DFT results

## alpha-Ga2O3(10-11) (R-3c), 4.1-Å-thick slab
MACE-MPA-0 (machine-learned potential) results
surface energy: 1.18 J/m2

## TaNbN(100) (P4/nmm), 7.9-Å-thick slab
r2SCAN results
surface energy: 2.59 J/m2